Computed values

Within r2SCAN-D4//ωB97X-D3(BJ), gaseous In(hfac) (name: (hexafluoroacetylacetonato)indium) (remark: not checked against measurements) is found to have a vertical ionization energy of 9.35 eV, an adiabatic ionization energy of 8.99 eV, a vertical electron affinity of 1.05 eV, an adiabatic electron affinity of 1.71 eV and an anion vertical detachment energy of 2.12 eV.
Within B2GP-PLYP-D3(BJ)//ωB97X-D3(BJ), gaseous SnMeCl3 (name: trichloro(methyl)tin) (remark: not checked against measurements) is found to have a vertical ionization energy of 11.16 eV, an adiabatic ionization energy of 10.44 eV, a vertical electron affinity of 0.39 eV, an adiabatic electron affinity of 1.75 eV and an anion vertical detachment energy of 3.14 eV.